Relaxed structures from a DFT study of an ordered monolayer of the amine C18H39N (R-NH2 → RNH2*, R = octadecyl) on bare β-Mo2N(001)

They can include metastable forms, forms that only their symmetry keeps from distorting, and reference structures, such as a clean host or a free molecule. Many lattices were held, and may come from another functional. Learned potentials proposed many of the starting structures, and made any amorphous part.

A slab (18 C, 39 H, 8 Mo and 5 N atoms), relaxed in rev-vdW-DF2 with the first 6 atoms held:
70
Lattice="3.0036 -3.0036 0 3.0036 3.0036 0 0 0 48" pbc="T T F"
Mo 3.004 0 1
N 1.502 -1.502 1.11
Mo 0 0 1.221
Mo 1.502 1.502 2.975
N 3.004 0 3.085
Mo 1.502 -1.502 3.196
N 1.503 1.498 5.048
Mo 5.997 0.009 5.17
Mo 3 0 5.32
Mo 4.483 1.507 6.985
Mo 1.509 1.508 7.128
N 2.997 -2.985 7.307
H 3.174 -0.955 9.287
N 4.18 -1.178 9.377
H 4.647 -0.28 9.578
H 1.107 -0.156 10.043
C 1.394 0.836 10.45
H 2.479 0.796 10.652
H 2.535 -1.796 11.458
C 3.609 -1.856 11.721
H 3.89 -0.847 12.087
H 3.539 2.121 12.468
C 0.794 0.128 12.844
H 1.862 0.082 13.127
H 4.891 0.484 13.79
C 2.954 -2.566 14.081
H 3.21 -1.553 14.45
H 2.872 1.421 14.852
C 3.123 2.436 15.22
H 1.184 -0.609 15.518
H 4.204 -0.211 16.146
C 5.269 -0.25 16.445
H 2.514 -2.237 16.808
H 2.185 0.738 17.229
C 2.431 1.757 17.592
H 3.494 1.721 17.895
H 3.507 -0.893 18.51
C 4.571 -0.926 18.812
H 4.815 0.094 19.171
H 1.492 0.066 19.606
C 1.735 1.087 19.964
H 2.799 1.055 20.267
H 2.811 -1.563 20.882
C 3.875 -1.593 21.183
H 4.117 -0.572 21.54
H 0.804 -0.6 21.979
C 1.042 0.422 22.337
H 2.106 0.395 22.64
H 5.119 0.763 23.255
C 3.18 -2.263 23.556
H 3.415 -1.241 23.913
H 3.128 1.732 24.351
C 0.355 -0.248 24.709
H 1.419 -0.267 25.011
H 4.431 0.075 25.632
C 5.496 0.063 25.93
H 2.719 -1.916 26.286
H 2.465 1.055 26.725
C 2.685 2.08 27.083
H 3.751 2.074 27.381
H 3.758 -0.633 28.016
C 4.825 -0.623 28.308
H 5.033 0.407 28.658
H 1.848 0.373 29.098
C 2.041 1.4 29.46
H 3.107 1.422 29.752
H 3.105 -1.372 30.441
C 4.178 -1.328 30.689
H 4.381 -0.327 31.106
H 1.365 0.938 31.485

A slab (18 C, 39 H, 8 Mo and 5 N atoms), relaxed in rev-vdW-DF2 with the first 6 atoms held:
70
Lattice="3.0036 -3.0036 0 3.0036 3.0036 0 0 0 48" pbc="T T F"
Mo 3.004 0 1
N 1.502 -1.502 1.11
Mo 0 0 1.221
Mo 1.502 1.502 2.975
N 3.004 0 3.085
Mo 1.502 -1.502 3.196
N 1.505 1.501 5.048
Mo 2.996 -2.994 5.17
Mo 3.003 0.003 5.321
Mo 1.496 -1.481 6.985
Mo 1.497 1.494 7.129
N 5.99 0.007 7.307
H 3.963 -0.182 9.3
N 4.183 -1.188 9.379
H 3.283 -1.656 9.57
H 3.158 1.864 10.057
C 2.161 1.581 10.455
H 2.191 0.494 10.649
H 4.804 0.435 11.476
C 4.852 -0.642 11.732
H 3.839 -0.916 12.088
H 0.873 -0.605 12.488
C 2.861 2.155 12.858
H 2.887 1.086 13.14
H 2.547 -1.937 13.81
C 5.564 -0.002 14.096
H 4.54 -0.231 14.453
H 1.572 0.003 14.885
C 0.545 -0.205 15.244
H 3.543 1.734 15.547
H 3.289 -1.269 16.165
C 3.256 -2.334 16.463
H 5.222 0.484 16.804
H 2.252 0.604 17.288
C 1.211 0.441 17.631
H 1.159 -0.62 17.942
H 4.021 -0.607 18.533
C 3.938 -1.668 18.838
H 2.889 -1.807 19.163
H 2.917 1.184 19.693
C 1.865 1.076 20.022
H 1.757 0.022 20.346
H 4.754 0.047 20.897
C 4.62 -1.005 21.215
H 3.562 -1.092 21.531
H 3.582 1.777 22.094
C 2.523 1.714 22.412
H 2.37 0.668 22.745
H 2.467 -2.306 23.265
C 5.301 -0.347 23.594
H 4.239 -0.396 23.904
H 1.246 -0.61 24.487
C 3.188 2.358 24.799
H 3.007 1.318 25.136
H 3.164 -1.656 25.638
C 2.976 -2.695 25.974
H 4.917 0.278 26.282
H 1.92 0.023 26.87
C 0.858 0.001 27.181
H 3.667 1.968 27.519
H 3.857 -1.008 28.018
C 3.661 -2.045 28.355
H 2.6 -2.066 28.667
H 2.605 0.66 29.234
C 1.548 0.644 29.557
H 1.352 -0.392 29.89
H 4.569 -0.362 30.44
C 4.367 -1.405 30.735
H 3.338 -1.446 31.127
H 2.045 1.348 31.563

A slab (18 C, 39 H, 8 Mo and 5 N atoms), relaxed in rev-vdW-DF2 with the first 6 atoms held:
70
Lattice="3.0036 -3.0036 0 3.0036 3.0036 0 0 0 48" pbc="T T F"
Mo 3.004 0 1
N 1.502 -1.502 1.11
Mo 0 0 1.221
Mo 1.502 1.502 2.975
N 3.004 0 3.085
Mo 1.502 -1.502 3.196
N 4.5 -1.5 5.047
Mo 3.002 3.002 5.168
Mo 3.002 -0.001 5.323
Mo 4.501 1.504 6.988
Mo 1.515 1.509 7.127
N 3.001 -2.99 7.3
H 3.449 -2.064 9.429
N 1.426 1.251 9.416
H 2.005 0.414 9.565
H 4.368 0.246 10.044
C 4.66 -0.743 10.463
H 2.742 2.303 10.66
H 2.803 -1.094 11.485
C 3.88 -1.038 11.743
H 1.154 0.959 12.113
H 3.818 0.997 12.48
C 4.076 -0.012 12.859
H 5.146 0.031 13.139
H 2.169 -0.357 13.814
C 3.237 -0.317 14.099
H 3.489 -1.333 14.466
H 3.174 1.703 14.874
C 3.418 0.685 15.239
H 4.484 0.716 15.533
H 1.496 0.344 16.17
C 2.562 0.372 16.466
H 2.802 -0.649 16.826
H 2.506 2.386 17.254
C 2.741 1.364 17.614
H 3.806 1.387 17.914
H 3.817 -1.976 18.536
C 1.878 1.05 18.836
H 2.112 0.027 19.193
H 4.832 0.058 19.629
C 2.058 2.038 19.987
H 3.122 2.057 20.29
H 3.13 -1.295 20.905
C 4.195 -1.278 21.207
H 1.421 0.702 21.564
H 4.152 0.733 22.002
C 4.378 -0.291 22.359
H 5.442 -0.278 22.662
H 2.444 -0.61 23.276
C 3.509 -0.6 23.578
H 3.731 -1.626 23.933
H 3.481 1.41 24.377
C 3.698 0.384 24.732
H 4.763 0.389 25.035
H 1.763 0.083 25.653
C 2.828 0.079 25.952
H 3.041 -0.95 26.302
H 2.829 2.087 26.756
C 3.034 1.057 27.109
H 4.099 1.047 27.408
H 1.098 0.792 28.038
C 2.164 0.763 28.331
H 2.355 -0.273 28.674
H 5.229 -0.24 29.137
C 2.399 1.73 29.492
H 3.463 1.688 29.786
H 3.456 -1.479 30.465
C 1.525 1.461 30.716
H 1.71 0.455 31.127
H 4.728 -0.813 31.518

A slab (36 C, 78 H, 24 Mo and 14 N atoms), relaxed in rev-vdW-DF2 with the first 18 atoms held:
152
Lattice="-3.0036 9.0108 0 -6.0072 0 0 0 0 48" pbc="T T F"
Mo -3.004 0 1
Mo -6.007 3.004 1
Mo -3.004 6.007 1
N -1.502 1.502 1.111
N -4.505 4.505 1.111
N -7.509 7.509 1.111
Mo 0 0 1.221
Mo -3.004 3.004 1.221
Mo -6.007 6.007 1.221
Mo -4.505 1.502 2.975
Mo -1.502 4.505 2.975
Mo -4.505 7.509 2.975
N -3.004 0 3.085
N -6.007 3.004 3.085
N -3.004 6.007 3.085
Mo -1.502 1.502 3.196
Mo -4.505 4.505 3.196
Mo -7.509 7.509 3.196
N -7.508 4.504 5.034
N -4.511 1.508 5.057
N -4.506 7.509 5.098
Mo -5.994 0.005 5.203
Mo -3.001 3.001 5.16
Mo -6.007 5.991 5.19
Mo -3.009 0.008 5.32
Mo -6.008 3.005 5.324
Mo -3.001 5.992 5.315
Mo -1.503 1.488 6.986
Mo -4.501 4.499 6.984
Mo -7.503 7.502 6.978
Mo -4.521 1.473 7.146
Mo -7.491 4.535 7.12
Mo -4.514 7.521 7.102
N -2.994 3 7.287
N -5.99 6.013 7.357
N -3.006 8.992 7.371
H -3.605 0.232 9.282
N -4.106 1.129 9.394
N -7.499 4.511 9.385
H -3.588 4.37 9.502
H -7.101 3.58 9.551
H -3.382 1.81 9.665
H -6.787 5.197 9.67
H -3.001 6.78 9.698
H -6.112 0.782 9.922
C -2.746 4.69 10.154
C -5.164 1.027 10.436
H -5.339 3.166 10.49
C -2.966 6.125 10.596
H -5.11 5.993 10.731
H -2.747 4.03 11.041
H -4.939 0.194 11.13
C -5.295 2.329 11.214
H -8.115 6.459 11.212
H -4.618 8.37 11.203
C -4.26 6.245 11.398
H -1.419 2.158 11.535
H -4.378 2.493 11.814
C -4.502 7.621 12.011
C -6.514 2.36 12.135
H -6.725 4.516 12.16
H -4.262 5.486 12.205
H -6.623 7.367 12.334
H -3.608 7.925 12.592
H -3.084 0.765 12.837
H -6.451 1.528 12.861
C -6.679 3.683 12.886
C -5.727 7.643 12.924
H -2.804 3.455 13.196
H -5.775 3.871 13.497
C -5.971 8.987 13.606
H -2.224 5.865 13.657
H -5.621 6.856 13.696
C -1.907 3.727 13.788
H -8.091 8.72 13.94
H -2.069 0.256 14.191
C -2.139 5.089 14.443
H -4.512 2.115 14.462
C -7.19 8.988 14.526
H -1.821 2.949 14.57
H -4.269 4.858 14.733
H -7.255 5.364 15.041
C -4.416 1.317 15.223
H -3.715 7.268 15.214
C -3.379 5.13 15.335
H -7.078 8.191 15.286
H -0.535 1.075 15.54
H -3.518 1.576 15.817
C -3.619 6.488 15.995
C -5.643 1.335 16.133
H -5.946 3.477 16.057
H -3.296 4.351 16.117
H -5.745 6.244 16.303
H -2.726 6.767 16.589
C -5.864 2.681 16.822
H -5.186 8.654 16.8
H -5.548 0.54 16.897
C -4.851 6.516 16.899
H -1.986 2.449 17.123
H -4.968 2.934 17.423
H -7.417 4.851 17.628
C -5.09 7.867 17.573
C -1.091 2.711 17.721
H -4.756 5.73 17.673
H -7.216 7.617 17.884
H -4.196 8.139 18.169
H -3.654 1.016 18.391
C -7.325 4.061 18.399
H -1.005 1.921 18.492
C -6.322 7.888 18.478
H -3.443 3.816 18.711
H -6.428 4.326 18.994
C -3.556 0.225 19.16
H -2.881 6.224 19.216
H -6.224 7.099 19.249
C -2.547 4.086 19.304
H -8.686 8.989 19.473
H -2.661 0.495 19.754
H -5.139 2.378 20.001
C -2.781 5.434 19.985
C -4.786 0.241 20.068
H -2.451 3.297 20.075
H -4.906 5.189 20.293
H -7.892 5.703 20.577
C -5.019 1.584 20.762
H -7.692 8.456 20.83
C -4.009 5.445 20.892
H -4.356 7.584 20.852
H -1.126 1.305 21.117
H -4.114 1.856 21.34
H -6.575 3.72 21.632
H -3.915 4.64 21.646
C -4.248 6.777 21.603
C -6.23 1.583 21.695
H -6.362 6.47 21.901
H -3.356 7.042 22.204
C -6.475 2.921 22.393
H -6.104 0.789 22.456
C -5.481 6.754 22.507
H -5.892 8.898 22.482
H -2.59 2.65 22.679
H -5.585 3.189 22.997
H -2.076 5.072 23.243
C -5.753 8.082 23.21
C -1.708 2.92 23.289
H -5.363 5.951 23.257
H -6.66 8.03 23.835
H -4.912 8.364 23.865
H -1.61 2.122 24.048
C -1.96 4.26 23.98
H -2.873 4.232 24.596
H -7.127 4.532 24.641

A slab (36 C, 78 H, 24 Mo and 14 N atoms), relaxed in rev-vdW-DF2 with the first 18 atoms held:
152
Lattice="-3.0036 9.0108 0 -6.0072 0 0 0 0 48" pbc="T T F"
Mo -3.004 0 1
Mo -6.007 3.004 1
Mo -3.004 6.007 1
N -1.502 1.502 1.111
N -4.505 4.505 1.111
N -7.509 7.509 1.111
Mo 0 0 1.221
Mo -3.004 3.004 1.221
Mo -6.007 6.007 1.221
Mo -4.505 1.502 2.975
Mo -1.502 4.505 2.975
Mo -4.505 7.509 2.975
N -3.004 0 3.085
N -6.007 3.004 3.085
N -3.004 6.007 3.085
Mo -1.502 1.502 3.196
Mo -4.505 4.505 3.196
Mo -7.509 7.509 3.196
N -4.506 7.505 5.045
N -4.505 1.504 5.089
N -1.503 4.509 5.087
Mo -3.006 3.009 5.203
Mo -5.997 6.006 5.188
Mo -3.016 9 5.183
Mo -6.007 3.005 5.317
Mo -3.014 6.022 5.323
Mo -6.004 8.998 5.315
Mo -1.467 1.53 6.994
Mo -7.522 7.498 6.994
Mo -4.491 1.474 7.082
Mo -4.514 4.491 7.058
Mo -1.537 4.5 7.082
Mo -4.513 7.563 7.139
N -6.022 6.014 7.322
N -5.991 0.005 7.357
N -2.992 2.973 7.372
H -5.397 3.352 9.188
N -4.771 4.161 9.358
H -5.506 6.798 9.385
N -4.776 7.522 9.41
H -2.973 0.205 9.6
H -0.498 0.829 9.799
H -3.117 2.978 9.822
H -5.379 4.88 9.768
H -2.301 5.341 9.834
H -3.937 7.103 9.827
C -5.257 8.662 10.232
C -3.709 3.768 10.316
C -1.116 0.556 10.678
C -2.795 4.911 10.733
H -1.562 1.497 11.049
H -5.8 8.283 11.122
H -4.168 3.333 11.224
H -3.398 5.719 11.194
H -7.163 3.623 11.305
H -4.481 1.137 11.415
H -2.753 8.043 11.433
H -6.197 5.905 11.457
C -1.761 4.434 11.755
C -3.245 8.972 11.784
C -5.173 0.938 12.254
C -6.833 5.522 12.281
H -5.654 1.908 12.492
H -2.289 3.979 12.616
H -7.429 6.39 12.621
H -3.884 8.683 12.642
H -2.587 1.592 13.042
H -5.436 4.096 13.121
H -4.227 6.284 13.055
H -6.926 8.494 13.259
C -5.949 5.029 13.429
C -4.382 0.468 13.473
C -3.289 1.453 13.886
C -4.905 6.041 13.895
H -3.747 2.446 14.066
H -5.408 6.992 14.159
H -5.073 0.302 14.322
H -6.596 4.747 14.283
H -6.709 2.125 14.648
H -2.287 6.69 14.643
H -3.62 4.581 14.846
H -2.061 0.031 14.957
C -2.506 1.03 15.127
C -4.077 5.56 15.088
C -1.398 2.013 15.502
C -2.979 6.542 15.494
H -1.841 3.016 15.663
H -3.431 7.534 15.688
H -3.199 0.91 15.982
H -4.747 5.376 15.95
H -6.385 7.197 16.242
H -4.813 2.687 16.26
H -1.743 5.104 16.54
H -6.184 0.597 16.588
C -0.614 1.602 16.747
C -2.183 6.105 16.723
C -5.509 2.581 17.115
C -7.079 7.083 17.098
H -5.947 3.586 17.273
H -7.518 8.087 17.263
H -1.309 1.494 17.602
H -2.87 5.979 17.582
H -4.483 7.755 17.845
H -2.918 3.254 17.871
H -4.293 1.163 18.206
H -5.854 5.664 18.179
C -6.29 6.669 18.339
C -4.727 2.17 18.362
C -3.611 3.147 18.728
C -5.175 7.648 18.703
H -4.047 4.153 18.889
H -5.611 8.654 18.864
H -5.422 2.068 19.217
H -6.981 6.562 19.197
H -7.025 3.824 19.498
H -8.586 8.324 19.463
H -2.389 1.728 19.809
H -3.949 6.23 19.784
C -4.387 7.235 19.946
C -2.827 2.732 19.971
C -1.717 3.711 20.349
C -3.275 8.214 20.317
H -0.708 0.208 20.478
H -2.157 4.714 20.512
H -3.523 2.619 20.825
H -5.081 7.125 20.801
H -6.685 8.885 21.106
H -5.128 4.379 21.158
H -6.505 2.288 21.429
H -8.06 6.795 21.399
C -6.948 3.289 21.596
C -8.501 7.797 21.563
C -7.394 8.776 21.95
C -5.845 4.267 21.995
H -4.829 0.77 22.106
H -6.286 5.271 22.151
H -1.645 3.168 22.441
H -3.194 7.681 22.412
H -1.798 0.453 22.762
H -3.257 4.95 22.836
H -6.197 7.354 23.05
H -4.657 2.842 23.099
C -6.63 8.36 23.207
C -5.091 3.847 23.258
C -2.517 0.329 23.588
C -3.987 4.826 23.654
H -2.929 1.325 23.819
H -4.401 5.822 23.879
H -7.342 8.255 24.047
H -5.812 3.737 24.09
H -3.438 4.483 24.545
H -4.961 8.997 24.473

A slab (36 C, 78 H, 24 Mo and 14 N atoms), relaxed in rev-vdW-DF2 with the first 18 atoms held:
152
Lattice="-3.0036 9.0108 0 -6.0072 0 0 0 0 48" pbc="T T F"
Mo -3.004 0 1
Mo -6.007 3.004 1
Mo -3.004 6.007 1
N -1.502 1.502 1.11
N -4.505 4.505 1.11
N -7.509 7.509 1.11
Mo 0 0 1.221
Mo -3.004 3.004 1.221
Mo -6.007 6.007 1.221
Mo -4.505 1.502 2.975
Mo -1.502 4.505 2.975
Mo -4.505 7.509 2.975
N -3.004 0 3.085
N -6.007 3.004 3.085
N -3.004 6.007 3.085
Mo -1.502 1.502 3.196
Mo -4.505 4.505 3.196
Mo -7.509 7.509 3.196
N -4.502 1.494 5.047
N -4.507 7.512 5.049
N -1.502 4.506 5.088
Mo -0.006 0 5.19
Mo -3.006 3.003 5.179
Mo -6.007 6.017 5.178
Mo -3.008 -0.001 5.325
Mo -5.998 2.992 5.317
Mo -3.012 6.022 5.317
Mo -1.5 1.507 6.984
Mo -4.508 4.516 6.976
Mo -7.536 7.5 6.989
Mo -4.485 1.526 7.134
Mo -7.5 4.505 7.093
Mo -4.525 7.506 7.144
N -6.007 0.009 7.334
N -2.993 3.014 7.32
N -6.019 6.004 7.325
H -5.738 2.201 9.302
N -4.788 1.806 9.394
H -5.785 7.027 9.376
N -4.853 7.467 9.428
H -3.69 3.587 9.549
H -5.007 8.435 9.737
H -4.882 0.896 9.861
H -2.105 1.68 9.853
H -3.63 5.833 9.911
H -8.19 7.792 10.048
C -3.954 2.729 10.195
C -4.016 6.739 10.414
C -2.685 2.079 10.716
H -1.354 3.778 10.783
C -2.864 7.598 10.906
H -4.532 3.124 11.048
H -3.265 8.579 11.238
H -4.634 6.42 11.279
H -2.947 1.221 11.366
C -1.84 3.084 11.501
H -7.63 6.019 11.718
H -6.114 1.815 11.797
H -6.295 8.123 11.853
H -2.507 3.71 12.127
C -8.101 6.959 12.063
C -6.795 2.443 12.404
H -5.559 4.219 12.493
C -7.036 7.888 12.643
H -2.806 6.675 12.864
H -7.506 8.854 12.917
H -1.282 1.749 13.109
C -5.979 3.468 13.192
H -4.178 2.274 13.343
H -4.485 8.456 13.549
H -5.851 6.351 13.605
H -6.655 4.032 13.863
C -6.3 7.329 13.86
C -4.847 2.851 14.013
H -3.584 4.608 14.065
C -5.209 8.272 14.368
H -2.656 0.246 14.603
H -5.269 2.115 14.724
H -7.027 7.13 14.673
C -4.025 3.884 14.781
H -2.237 2.68 14.985
H -8.654 8.883 15.225
H -4.699 4.475 15.432
H -4.006 6.772 15.362
C -2.913 3.271 15.632
C -4.454 7.757 15.592
H -7.669 5.038 15.691
C -3.357 8.713 16.06
H -0.8 0.69 16.286
H -3.356 2.551 16.346
C -2.099 4.309 16.403
H -5.168 7.583 16.421
H -6.31 3.118 16.606
H -3.782 0.323 16.893
H -2.779 4.894 17.054
H -8.15 7.224 17.055
C -6.992 3.702 17.255
H -5.747 5.471 17.321
C -8.593 8.213 17.281
C -4.486 0.157 17.733
H -4.928 1.148 17.96
H -1.424 2.975 17.965
C -6.187 4.743 18.031
H -3.292 8.048 18.118
H -4.39 3.554 18.244
H -1.899 0.773 18.557
H -6.871 5.325 18.678
H -6.274 7.676 18.721
C -5.075 4.139 18.889
C -6.713 8.666 18.949
H -3.831 5.909 18.955
C -2.601 0.606 19.399
H -3.039 1.597 19.631
H -5.516 3.413 19.6
C -4.273 5.183 19.665
H -7.415 8.502 19.789
H -2.477 3.995 19.891
H -6.026 1.228 20.233
H -4.961 5.767 20.307
H -4.384 8.121 20.377
C -3.165 4.582 20.53
C -1.823 0.097 20.612
H -7.926 6.35 20.592
C -0.719 1.048 21.073
H -3.609 3.859 21.241
H -1.163 2.033 21.314
C -2.368 5.63 21.305
H -5.53 8.934 21.449
H -6.573 4.454 21.554
H -4.151 1.685 21.913
H -3.06 6.22 21.937
H -8.487 8.568 22.028
C -7.274 5.037 22.184
C -5.942 0.532 22.279
H -6.057 6.82 22.26
C -4.855 1.498 22.748
H -1.713 4.313 22.893
H -5.313 2.477 22.986
C -6.493 6.091 22.969
H -0.635 0.331 23.114
H -4.659 4.938 23.231
H -2.249 2.14 23.594
H -7.197 6.663 23.601
H -3.618 0.019 23.727
C -5.386 5.499 23.841
C -4.07 1 23.963
C -2.977 1.973 24.405
H -4.834 6.282 24.385
H -5.8 4.801 24.587
H -3.403 2.953 24.676
H -4.771 0.82 24.799
H -2.423 1.595 25.278
